compound & space group & system & functional & remark & result \\
\hline
sinoite (Si$_{2}$N$_{2}$O) & - & O antisite on the N site, charge +1, C1 symmetry, atom: the defect's O, with 3 Si as neighbours & DFT-r2SCAN & - & largest principal self-force constant with all other atoms frozen 25.2 eV/Å²; on-site force constant along the intermediate principal axis (all other atoms fixed) 23.2 eV/Å²; smallest eigenvalue of the on-site force-constant matrix with all other atoms held fixed 8.61 eV/Å² \\
gas-phase dissociative electron attachment e⁻ + ZnH(NEt2) → Zn(NEt2)⁻ + H & - & - & B2GP-PLYP-D3(BJ)//ωB97X-D3(BJ) & not checked against measurements & thermochemical reaction threshold ΔE(0 K) 2.15 eV \\
Ti(CH$_{3}$)Cl$_{3}$* ⟶ Ti(CH$_{3}$)Cl$_{2}$* + Cl* at the Al-terminated (110) facet of γ-phase TiAl & - & - & r2SCAN+rVV10//rev-vdW-DF2 & this method puts whole depositions too far uphill; the energy of spin polarization is rev-vdW-DF2's; the slab's lower magnetic state isn't used & energy of reaction with all species adsorbed separately 0.57 eV \\
isolated neutral Fe–Fe atom pair & - & lowest electronic state found, head-on collision, by centre-of-mass energy & scalar-relativistic LDA & not checked against measurements & r$_{min}$(E = 1000 eV) 0.513 angstrom; r$_{min}$(E = 3000 eV) 0.3592 angstrom \\
NO adsorption on clean P4_2/mnm TiO$_{2}$(110) & - & coverage 0.87 per nm², intact & r2SCAN+rVV10 & - & E$_{def}$(surface) 0.04 eV; energy cost of distorting the adsorbate from its free geometry to its adsorbed geometry 0.01 eV; interaction energy of the deformed adsorbate and surface -0.60 eV; nonlocal vdW term of the adsorption energy -0.15 eV; change in zero-point vibrational energy on adsorption 0.04 eV; highest adsorbate harmonic frequency 1976 cm^-1 \\
monoclinic ordered Hf$_{0.5}$Zr$_{0.5}$O$_{2}$ & Pc, No. 7 & complex formed by a C atom occupying an O lattice site and a N atom occupying an O lattice site, polar orthorhombic phase, Hf and Zr in alternate (001) planes, charge +1, on the O site with 2 Hf at 2.12 to 2.24 Å and 2 Zr at 2.15 to 2.26 Å and the O site with 2 Hf at 2.13 to 2.25 Å and 2 Zr at 2.13 to 2.26 Å & DFT-r2SCAN & - & ⟨q$_{Bader}$⟩ over 2 Zr atoms at 2.1 Å from the defect centre 2.50 e; q$_{Bader}$(O) for one atom 2.6 Å from the defect center -1.32 e; ⟨q$_{Bader}$⟩ over 2 O atoms at 2.8 Å from the defect centre -1.31 e; q$_{Bader}$(O) for one atom 2.9 Å from the defect center -1.35 e; q$_{Bader}$(Hf) for one atom 3.0 Å from the defect center 2.67 e; q$_{Bader}$(O) for one atom 3.0 Å from the defect center -1.32 e \\
a-C:H network whose H atomic fraction is 36% (represented by C$_{96}$H$_{54}$) & - & one Ne atom, at one cell's bottleneck, in a ring of 27 C atoms, centred 1.46 Å from the nearest atom of the undisturbed glass, closest contact Ne to H 1.97 Å & r2SCAN+rVV10 & the glass is a bond-switching model & hop distance over the barrier 6.5 angstrom; Δr$_{max}$ of the glass atoms (initial to final state of the jump) 0.1 angstrom; barrier height of that single hop above the higher of its two minima, at coarser numerical settings 0.76 eV; barrier height of that single hop above the lower of its two minima, at coarser numerical settings 0.85 eV \\
product complex of the gas-phase oxygen transfer Ru(PhEt) + N2O → RuO(PhEt) + N2 & - & triplet; PhEt: ethylbenzene & ωB97X-D3(BJ) & - & N-O internuclear distance for the bond broken in going from reactants to products 2.69 angstrom; N-O Mayer bond order (bond broken by the reaction) 0.00; Ru–O distance (bond formed in the reaction) 1.77 angstrom; MBO(Ru–O) for the bond formed during the reaction 1.50 \\
gas-phase reaction CH3CH2SH + SiH(OSiH3)3 → H2 + Si(OSiH3)3(SCH2CH3) & - & second reactant: a molecular model of a hydride; surface modeled: silica & PW6B95-D3(BJ)//ωB97X-D3(BJ) & not checked against measurements & enthalpy barrier at 298 K with respect to the free reactants on the singlet potential energy surface 175.0 kJ mol⁻¹ \\
electron-impact fragmentation of MoF(NH$_{2}$) gas into the cation Mo(NH$_{2}$)⁺ and the atomic anion F⁻ & - & - & r2SCAN-D4//ωB97X-D3(BJ) & not checked against measurements & thermochemical reaction threshold ΔE(0 K) 9.09 eV \\
gas-phase reaction ZnH(OH) → ZnH + OH & - & - & PBE0-D3(BJ) & not checked against measurements & enthalpy of bond dissociation at 298 K 411.4 kJ mol⁻¹; ΔrS(298 K, 1 bar) 136 J/(mol K) \\
wurtzite AlN with Zn on 18.8% of the cation sites and compensating vacancies on 6.25% of the N sites & - & stress-free, one quasi-random Al39Zn9N45 cell & DFT-PBEsol & not checked against measurements & lattice parameter a 3.158 angstrom; unit-cell parameter c 5.041 angstrom \\
amorphous SiO$_{2}$ with 4.1×10¹⁴ OH/cm² & - & reaction O-H* + HfCl4 → O-HfCl3* + HCl at a full inhibitor layer of trimethoxy(propyl)silane (bound by Si(nPr)(OMe)3 + H* → SiC5H13O2* + CH4O; 2.8 per nm²), less one molecule per cell,, 1.45 nm² cell & rev-vdW-DF2//r2SCAN+rVV10 & not checked against measurements; one patch of a glass that a learned potential made; the slab has a lower form & energy of the adsorbed products relative to the separated reactants -0.97 eV \\
vacuum-separated ZrO$_{2}$ ($\bar{1}$11) slab containing 6 cation layers and constructed from the monoclinic structure (space group P21/c) & - & bare, doped with 1 Si for Zr per 44 Å² cell, dopants in the second cation layer & PBEsol on r2SCAN+rVV10 geometries & the same calculation in r2SCAN+rVV10 missed its lab check & segregation energy E$_{seg}$ with respect to the middle of the film (negative values favor segregation) -0.114 eV per Si \\
hexagonal BaPtSb & P$\bar{6}$m2, No. 187 & r2SCAN structure & r2SCAN + SOC + Boltzmann transport with a constant relaxation time & the same calculation in r2SCAN missed its lab check on Hall coefficients for a constant mean free path; without dispersion, so weakly bound layers or chains may lie too far apart; so anisotropic that a polycrystal's value can lie far from the mean & ordinary Hall effect (OHE) coefficient in a weak a-axis magnetic field at 295 K (negative for electrons) 3.43 ×10⁻¹⁰ m³/C; low-field ordinary Hall coefficient R$_{H}$ at 295 K for B ∥ c 6.67 ×10⁻¹⁰ m³/C; directionally averaged low-field Hall coefficient R$_{0}$ at T = 295 K 4.51 ×10⁻¹⁰ m³/C \\
LaCl3(10-10) & - & reaction La* + 3 Cl* + Hhfac(g) → La vacancy + LaCl2(hfac)(g) + HCl(g) at a top La atom (originally bonded to 8 Cl), 1.96 nm² cell & RPBE//r2SCAN+rVV10 & r2SCAN+rVV10 missed its lab check on which materials etch & overall reaction energy per removed atom 1.79 eV \\
gas-phase ion-pair formation e⁻ + SiMe2(OMe) → SiMe2⁺ + OCH3⁻ + e⁻ & - & - & PBE0-D3(BJ)//ωB97X-D3(BJ) & not checked against measurements & thermochemical reaction threshold ΔE(0 K) 9.93 eV \\
silylation channel of the gas-phase Rh(CH$_{2}$CHCH$_{2}$)$_{3}$ + SiH$_{2}$Cl$_{2}$ reaction leading to Rh(CH$_{2}$CHCH$_{2}$)$_{2}$(SiHCl$_{2}$) + CH$_{3}$CHCH$_{2}$ & - & - & ωB97X-D3(BJ) & - & molar activation entropy from infinitely separated reactants along the singlet reaction path at 1 bar and 298 K -172.3 J/(mol K); zero-point energy of the singlet transition state relative to the separated reactants 0.4 kJ mol⁻¹ \\
gaseous Hf(NMe2)2(OH)2 & - & - & PBE0-D3(BJ) & - & coordination bond length Hf-N, central atom to ligand 2.031 angstrom; coordination bond length Hf-O, central atom to ligand 1.936 angstrom; intrinsic atomic orbital partial charge on the central hafnium 1.53 e; Bader partial charge on the Hf centre 2.58 e \\
(0001) surface of β-Si$_{3}$N$_{4}$ with NH$_{2}$ and NH coverages of 6.0 and 6.0 nm⁻² & - & Si atom (in H4NSi; bonded to 2 H and N, and to N of the surface) of the adsorbed product of the step N-SiH2I* + NH3 → N-SiH2(NH2)* + HI (earlier: SiH2I2 binds at N-H and loses I as HI), coverage 0.67 per nm² & PBEsol ΔSCF on r2SCAN+rVV10 geometries & not checked against measurements; the product may have lower forms & Si 2p3/2 BE shift relative to gas-phase SiH$_{2}$I$_{2}$ (Si bonded to 2 H and 2 I) -2.68 eV \\
Sc3TlB & Pm-3m & r2SCAN structure & DFT-HSE06 & - & ρ₀λ product (constant mean free path approximation) 18.9 ×10⁻¹⁶ Ω m² \\
B3 AlP & - & F atom occupying a P lattice site, neutral, F relaxed off the site, like an interstitial beside a vacancy & PBEsol (partly with r2SCAN force constants) + T-matrix and Boltzmann transport & the same calculation in r2SCAN missed its lab check & lattice thermal conductivity (LTC) with 1 × 10^17 defects/cm^3 at T = 300 K 82.4 W m-1 K-1; k$_{L}$ (300 K, defect conc. 1e18 cm⁻³) 80.2 W m-1 K-1; 300 K lattice thermal conductivity at a defect density of 1E19 cm-3 66.2 W m-1 K-1; lattice thermal conductivity at 300 K for a defect concentration of 1 × 10²⁰ cm⁻³ 34.8 W m-1 K-1; lattice thermal conductivity at 300 K for a defect concentration of 1 × 10²¹ cm⁻³ 13.0 W m-1 K-1 \\
4H-SiC & - & La atom occupying a C lattice site, on the 2b site with 4 Si neighbours at a mean 1.88 Å & G0W0@r2SCAN + r2SCAN relaxation energies & less sure for a partly filled d or f shell; the host's gap may be too narrow; not converged with the cell's size; not checked against measurements & (-1/0) thermodynamic transition level above the valence band edge 2.44 eV \\
reaction Al(CH3CH(CH3)O)(N(CH3)2)* → Al(N(CH3)2)* + CH3CH(CH3)O* on Al-terminated Al3Ti(110) & - & - & r2SCAN+rVV10//rev-vdW-DF2 & this method puts whole depositions too far uphill & energy of reaction with all species adsorbed separately 0.71 eV \\